Crystal  Space group  Method  Result
O4 Ta1 V1  I4$_1$md, tetragonal  r2SCAN+U  effective mass of electrons 4.00 m_e
Cl6 Co1 Mn1 Tl2  P-1, triclinic  r2SCAN+U  magnetic moment per atom 0.20 μB per atom
O9 Rh2 Sr4 Ti1  P321, trigonal  r2SCAN shifted to the HSE06 gap  E$_{onset}$ (direct absorption, α = 1/μm) 3.83 eV; calculated absorption threshold measured from the band-gap energy 0.00 eV; E$_{onset}$ (direct absorption, α = 10/μm) 3.86 eV; direct absorption coefficient at 589 nm 0.00 per μm; limiting efficiency of a 0.5-micrometre-thick solar cell based on the direct absorption spectrum 0.2 %
LaPt2AuSi  P4/nmm  r²SCAN  atomic volume 19.4 Å3/atom
ordered Hf$_{0.5}$Ti$_{0.5}$Si  Pmn2$_1$, orthorhombic  r²SCAN  R(450 nm) 45 %; R(550 nm) 48 %; R(633 nm) 51 %; R(650 nm) 52 %
Fe1 Rh2 Si1  I4/mmm, tetragonal  r²SCAN  magnetic polarization J 0.93 T; electron spin polarisation at ε$_F$ -15 %
Sc6CuC4  Cmcm  r²SCAN  real part of the dielectric constant at a wavelength of 633 nm 6.6; imaginary part of the dielectric function at 633 nm 15
Mg2P2Se6  R-3  r2SCAN+rVV10  convex hull distance ΔE$_{hull}$ 0.0 meV per atom; cohesive energy 3.42 eV per atom; ρ$_{calc}$ 4.06 g/cm^3